{"formula": "RuH2(PF3)4 + O2 + NH3 thermal ALD of Ru on an Ru(0001) substrate, reactants dosed in the order listed", "case": "doses: 10 Pa for 2 s then 100 Pa for 10 s then 100 Pa for 10 s, with 5 s purges", "xc": "a mean-field microkinetic model on RPBE//rev-vdW-DF2 (worse than guessing on published processes)", "remark": "this model missed its lab check; no growth of Ru, with solid RuO2 favoured; that may be false, as this functional puts deposition too far uphill", "net Ru atom uptake per ALD cycle at 100 °C [atoms/nm²]": 0.00, "net Ru atom uptake per ALD cycle at 200 °C [atoms/nm²]": 0.00, "net Ru atom uptake per ALD cycle at 300 °C [atoms/nm²]": -0.0095}